Simulation summary

* PtNbS4 in P2/m, monoclinic: HLE17 density of states within about 0.4 eV of the Fermi level 0.524 states/eV per atom
* Cu2BaSi in R-3m, rhombohedral, neutral Cu vacancy (V_Cu), 32-atom cell: DFT-PBEsol density of states within about 0.4 eV of the Fermi level 0.463 states/eV per atom
* WHfSi in Pnma, orthorhombic: v2-sregTM density of states within about 0.4 eV of the Fermi level 0.391 states/eV per atom
* Co7Mn in Fm-3m, cubic, neutral Co-on-Mn antisite defect (Co_Mn), 32-atom cell: DFT-PBEsol density of states within about 0.4 eV of the Fermi level 1.373 states/eV per atom, spin polarisation near the Fermi level -23.63 %, net spin moment of the cell 49.69 μB, largest spin moment on one atom 2.013 μB
* PtScMg in P31m, trigonal: r²SCAN+SOC density of states within about 0.4 eV of the Fermi level 0.683 states/eV per atom
* MoV3Ta2 in R-3m, rhombohedral, neutral Mo-on-vanadium antisite defect (Mo_V), 24-atom cell: r²SCAN-L density of states within about 0.4 eV of the Fermi level 0.591 states/eV per atom
* PdTe in R3m, rhombohedral, neutral Pd self-interstitial (Pd_i), 30-atom cell: optB88-vdW density of states within about 0.4 eV of the Fermi level 0.475 states/eV per atom
* PdFe15 in Pm-3m, cubic, neutral Fe vacancy (V_Fe) (site 1 of 4), 32-atom cell: DFT-PBEsol density of states within about 0.4 eV of the Fermi level 0.993 states/eV per atom, spin polarisation near the Fermi level 11.93 %, net spin moment of the cell 68.17 μB, largest spin moment on one atom 2.476 μB
* beta′-Mg9Si5, Ca incorporated on the Mg sublattice (Ca_Mg) (4-fold site), 1 in 18: HSEsol density of states within about 0.4 eV of the Fermi level 0.045 states/eV per atom
* Zr2VCN2 in P3m1, neutral C vacancy, 24-atom cell: DFT-PBEsol density of states within about 0.4 eV of the Fermi level 0.405 states/eV per atom, net spin moment of the cell 0.000 μB, largest spin moment on one atom 0.001 μB
* AlNi2TaGe2 in I4mm, tetragonal: HSEsol density of states within about 0.4 eV of the Fermi level 0.275 states/eV per atom
* Sn7GaSi6Ge10 in P1, triclinic, close pair: DFT-HSE06 (remark: doubtful) density of states within about 0.4 eV of the Fermi level 0.101 states/eV per atom
* Mo5Sb4 in I4/m, tetragonal, Pb incorporated on the Sb sublattice (Pb_Sb), 1 in 12: r²SCAN+rVV10+SOC density of states within about 0.4 eV of the Fermi level 0.571 states/eV per atom
* Pt7SrBa2B2 in C2/m, monoclinic, neutral Ba vacancy (V_Ba), 36-atom cell: DFT-PBEsol density of states within about 0.4 eV of the Fermi level 0.291 states/eV per atom
* Al7Ag in P4/mmm, tetragonal, neutral Ag-on-Al antisite defect (Ag_Al) (site 3 of 4), 32-atom cell: v2-sregTM density of states within about 0.4 eV of the Fermi level 0.370 states/eV per atom
* V2Ti2N in P4/mmm, tetragonal: DFT-PBEsol density of states within about 0.4 eV of the Fermi level 0.928 states/eV per atom, shear modulus (Hill average) 82.97 GPa, Young's modulus (Hill average) 219.2 GPa, Poisson's ratio (Hill average) 0.321, longitudinal speed of sound in a polycrystal 7.587 km/s, transverse speed of sound in a polycrystal 3.897 km/s
* SnTe2 in P42/nmc, tetragonal: rVV10 (remark: doubtful: it relaxed to a cell whose proportions differ from the given one's by over 8%) density of states within about 0.4 eV of the Fermi level 0.376 states/eV per atom, shear modulus (Hill average) 7.36 GPa, Young's modulus (Hill average) 20.36 GPa, elastic constant C11 46.18 GPa, elastic constant C12 21.65 GPa, elastic constant C13 24.69 GPa
* Sn3AuCuAg2Pd5 in Cm, monoclinic: BEEF-vdW density of states within about 0.4 eV of the Fermi level 0.373 states/eV per atom
* ZrHfSbAs in P-6m2, hexagonal, neutral Sb-on-Zr antisite defect (Sb_Zr), 32-atom cell: DFT-r2SCAN density of states within about 0.4 eV of the Fermi level 0.330 states/eV per atom
* Rh4MnTi3 in P4/mmm, tetragonal, neutral Ti vacancy (V_Ti) (next to 4 Mn, 8 Rh and 2 Ti), 32-atom cell: DFT-r2SCAN (remark: not the ground state) density of states within about 0.4 eV of the Fermi level 0.666 states/eV per atom, spin polarisation near the Fermi level -2.73 %, net spin moment of the cell 18.14 μB, largest spin moment on one atom 4.024 μB
* BiPd2Te3 in P-3m1, trigonal: HSEsol density of states within about 0.4 eV of the Fermi level 0.393 states/eV per atom
* Mg2YPd5 in I4/mmm, Zn substituting for Mg, 1 in 8: HSE03 density of states within about 0.4 eV of the Fermi level 0.279 states/eV per atom
* TaNbPdS6 in Cm: TM density of states within about 0.4 eV of the Fermi level 0.144 states/eV per atom
* YHf2Rh3 in P4/mmm: SCAN+rVV10 density of states within about 0.4 eV of the Fermi level 0.644 states/eV per atom